Computed values

Formula & Space group & Functional & Calculated band-gap energy [eV] \\
\hline
monoclinic Nb$_{6}$C$_{2}$ON$_{3}$ & Cm & r2SCAN meta-GGA & 0.00 \\